Calculated properties

GaOCl (gallium oxychloride) (space group P2_1/m, monoclinic) / rVV10 (remark: without LO-TO splitting) / highest phonon wavenumber at q = 0 (without LO–TO splitting): 646 cm⁻¹
KTaO2 (space group P63/mmc) / MACE-MPA-0 (machine-learned potential) / E_f: -2.0 eV per atom
LaYRu2Co2B4 (space group C222, orthorhombic) / HSE / bulk modulus B0: 134 GPa
Co2PtPd (space group P4/mmm, tetragonal) / r²SCAN+rVV10 / density of states N(E) averaged over approximately EF ± 0.2 eV: 0.777 states/eV per atom / avg. Fermi velocity vF: 3.892 10⁵ m/s / spin polarization P close to the Fermi level: -62.50 % / max. atomic spin moment ms: 2.198 Bohr magnetons